With HSE, we obtain for the (110) facet of tetragonal InAlN$_2$ (indium aluminum nitride) (No. 122) (8.2 Å film) an EA of 3.80 eV.
Calculations on orthorhombic CN$_3$Ti$_4$ (No. 65) with r²SCAN yield a DOS near E$_F$ (about ±0.4 eV) of 0.363 states/eV per atom.
With LDA, we obtain for the (11$\bar{2}$0) facet of rhombohedral tetraaluminium tricarbide (No. 166) (5.0 Å film) an EA of 4.54 eV.
Calculations on the (110) facet of full-Heusler MnNi$_2$Sn (8.6 Å film) with WC yield a DOS near E$_F$ (about ±0.2 eV) of 0.644 states/eV per atom, a DOS spin polarization near E$_F$ of -30.65 % and a maximum spin magnetic moment on a single atom of 4.113 μB.
With GGA-PBEsol, we obtain for substitutional B on the Ge site in alpha-quartz germanium(IV) oxide (1 in 9) a substitutional energy of 0.67 eV.
With GGA-PBEsol, we obtain for the (100) facet of monoclinic OsRuAl$_4$ intermetallic (No. 12) (4.2 Å film) a surface energy σ of 1.96 J/m^2.
With GGA-PBEsol, we obtain for the (110) facet of tetragonal ZrTaC$_2$ (zirconium tantalum carbide) (No. 123) (6.9 Å film) a vacuum work function of 3.23 eV.
Calculations on the (010) surface of ZrPtSi (Pnma) (5.9 Å film) with GGA-PBEsol yield a vacuum work function of 4.49 eV.
With r²SCAN, we obtain for orthorhombic CaF$_2$ (calcium difluoride) (No. 26) a heat of formation of -4.06 eV atom⁻¹. In experiments on CaF2 (Fm-3m), the formation enthalpy is -1219.6 kJ/mol.
Calculations on monoclinic Mo$_3$S$_5$Se$_3$W (No. 6) with SevenNet-l3i5 (machine-learned potential) (remark: doubtful: it includes the strain energy of another functional's geometry) yield a heat of formation of -0.76 eV atom⁻¹.
Calculations on substitutional S on the N site (next to 1 Hf and 5 Zr) in monoclinic C$_2$HfN$_2$Zr$_3$ (No. 8) (12.5% S) with GGA-PBE yield a DOS near E$_F$ (about ±0.4 eV) of 0.268 states/eV per atom.
With LDA, we obtain for monoclinic Bi$_2$S$_2$Se (No. 6) a hole eff. mass (directional harmonic avg.) of 0.236 m_e.
Calculations on a neutral Te-on-Sb antisite (site 2 of 2) in hexagonal GST147 (No. 164) (36-atom cell) with AM05 yield a calculated energy gap between occupied and unoccupied states of 0.000 eV.
Calculations on a 2D sheet of rhombohedral ZrBr (zirconium(I) bromide) (No. 166) (2 layers) with PBE+D3(BJ) yield a mean nearest-neighbor separation of 2.765 Å, a vertical height h between the lowest and highest atoms of 15.47 Å and an average interlayer spacing of 9.346 Å.
Calculations on the (100) facet of tetragonal ZrSiS (zirconium silicon sulfide) (No. 129) (5.3 Å film) with r²SCAN yield a vacuum work function of 4.45 eV.
Calculations on trigonal CdHgZn$_2$S$_4$ (cadmium mercury zinc sulfide) (No. 156) with GGA-PBE yield a bulk modulus K of 59 GPa.